Computed values

PBE+D3 run on demicheleite-(I) (BiSI) (space group Pnma, no. 62), (010) facet, d_slab = 6.2 Å (remark: doubtful: it includes the strain energy of another functional's geometry) finished: γ_surf = 0.6 J m⁻²
LDA run on α-SnO (space group P4/nmm), sheet, 3 layers finished: EA = 4.0 eV; vs observed: SnO (P4/nmm): electron affinity 3.8 eV (printed film about 4 nm thick, UPS)
PBE+D3(BJ) run on rhombohedral LiAlS2 (space group R3m, no. 160), (11-20) facet, d_slab = 3.8 Å finished: EA = 3.1 eV
LDA+SOC run on trigonal GaAlNAs (space group P3m1, no. 156), (11-20) facet, d_slab = 7.1 Å finished: calculated minimum direct band gap = 0.468 eV
LDA run on α-quartz-type BeF2, (0001) facet, d_slab = 5.3 Å (remark: doubtful: it includes the strain energy of another functional's geometry) finished: γ_surf = 1.3 J m⁻²
SevenNet-l3i5 (machine-learned potential) run on Zr2CN (space group P4/mmm), O substituting for C, 1 in 8 finished: substitution energy = -3.6 eV
SCAN run on orthorhombic Ag6ZnSn (space group Pmm2, no. 25), neutral tin-site vacancy, 32-atom supercell finished: average DOS within approximately ±0.4 eV of the Fermi level = 0.279 states/eV per atom
r2SCAN run on TiNbRu2, (110)-oriented film, around 9 angstroms thick, outermost ruthenium swapped out for platinum (remark: doubtful) finished: average DOS within approximately ±0.2 eV of the Fermi level = 0.810 states/eV per atom
PBEsol run on hexagonal La2O3 (space group P-3m1), neutral La interstitial, 30-atom cell (remark: doubtful: the moment doesn't fit the electron count, so bands are partly filled on this k-mesh) finished: net spin magnetization integrated over the cell = 0.626 Bohr magnetons, highest spin magnetic moment among all atomic sites = 0.133 Bohr magnetons
MACE-MPA-0 (machine-learned potential) run on orthorhombic ZrSc2Ru3P3 (space group Amm2, no. 38) finished: average volume per atom = 15 Å3/atom
rev-vdW-DF2 run on 2H-WTe2, isolated sheet, 2-layer finished: ⟨dNN⟩ = 2.742 Å, vertical distance between the top and bottom atoms = 10.72 Å, mean interlayer d-spacing = 7.073 Å
r2SCAN run on trigonal Ta2N (space group P-31m, no. 162), (10-10) facet, d_slab = 13.7 Å (remark: doubtful: it includes the strain energy of another functional's geometry) finished: γ_surf = 3.0 J m⁻²
PBEsol run on tetragonal ordered Mg0.5Zn0.5O (space group P-4m2, no. 115), neutral zinc-site vacancy, 32-atom supercell finished: average outward displacement of the defect's nearest neighbors = 0.240 Å, maximum change in position of a host atom = 0.245 Å
PBE run on Ag5CuSn2 (space group Pmm2), neutral O interstitial, 32-atom cell, from the pure elements (remark: doubtful: it includes the strain energy of another functional's geometry) finished: formation enthalpy = 0.3 eV
PBE run on hcp Pt (space group P63/mmc), (11-20) surface, 6.9 Å film finished: γ_surf = 1.7 J m⁻²; vs observed: Pt (Fm-3m): mean surface energy 2.28 J/m² (solid at melting point)
PBEsol run on orthorhombic Mg10InAs (space group Amm2, no. 38), cadmium substitutional on magnesium (site 6 of 7), 5% Cd substitution finished: unit-cell parameter a = 10.09 Å, b-axis length = 3.223 Å, c = 15.98 Å, ⟨dNN⟩ (dopant site, 12-fold coordination) = 3.117 Å, relative change in mean atomic volume = -0.610 %
PET-OMat-S (machine-learned potential) run on orthorhombic Fe2CoNiB2 (space group Fmm2, no. 42), (110) facet, d_slab = 3.5 Å finished: γ_surf = 2.4 J m⁻²
r2SCAN run on Nb2WV3C3 (space group R3) finished: heat of formation = -0.5 eV/atom
LDA run on RbLiO (space group P63/mmc), (11-20) surface, 5.1 Å film finished: calculated minimum direct band gap = 1.321 eV
PBE+D3(BJ) run on GaSBr (space group Pmmn), neutral Ga vacancy, 24-atom cell finished: net spin magnetization integrated over the cell = 1 Bohr magnetons, highest spin magnetic moment among all atomic sites = 0.179 Bohr magnetons
r2SCAN run on trigonal ZrTa2C3 (space group P-3m1, no. 164), (10-10) facet, d_slab = 5.5 Å finished: WF = 4.6 eV
TPSS run on rhombohedral BiSbSe2Te (space group R3m, no. 160) finished: average electron effective mass = 0.12 m_e
PBEsol+D3(BJ) run on LaCuOSe (space group P4/nmm) finished: calculated largest energy gap near the Fermi level = 1.447 eV, calculated highest occupied to lowest unoccupied eigenvalue gap = 1.447 eV; vs observed: band gap 2.82 eV (tetragonal, direct)
PBE run on trigonal LuF3 (space group P-3c1, no. 165) finished: unit-cell parameter a = 6.764 Å, c = 6.931 Å, density = 8.416 g/cc, ⟨dNN⟩ = 2.287 Å, minimum nearest-neighbour distance = 2.257 Å; vs observed: LuF3 (Pnma): density 8.33 g/cm³ (given as specific gravity)
AM05 run on tetragonal ordered Sn0.25Si0.25Ge0.5 (space group P-4m2, no. 115) finished: average volume per atom = 25 Å3/atom
LDA run on NiAs-type CrTe (space group P6_3/mmc, no. 194), iodine substitutional on tellurium, 5.56% I substitution finished: average DOS within approximately ±0.4 eV of the Fermi level = 0.673 states/eV per atom, electron spin polarization in an energy window around EF = 31.97 %, net spin magnetization integrated over the cell = 63.97 Bohr magnetons, highest spin magnetic moment among all atomic sites = 3.433 Bohr magnetons
PBE run on tetragonal LiCoAs (space group P4/nmm, no. 129), neutral carbon at an interstitial site, pure-element reservoirs, 24-atom supercell (remark: doubtful: it includes the strain energy of another functional's geometry) finished: formation enthalpy = 2.2 eV
r2SCAN run on trigonal ordered Sc0.5Al0.5N (space group P3m1, no. 156), (11-20) facet, d_slab = 6.7 Å finished: γ_surf = 1.6 J m⁻²
r2SCAN run on rhombohedral TiTaCN (space group R3m, no. 160), (11-20) facet, d_slab = 7.7 Å finished: WF = 3.5 eV
PBE run on monoclinic Ga2BP3 (space group Pm, no. 6) finished: average electron effective mass = 0.31 m_e
PBE run on Li2CdSiGe2 (space group R3m), (11-20) surface, 4.3 Å film finished: γ_surf = 0.4 J m⁻²
PBEsol run on tetragonal Pd4S (space group P-42_1c, no. 114), (100) facet, d_slab = 7.7 Å finished: WF = 4.9 eV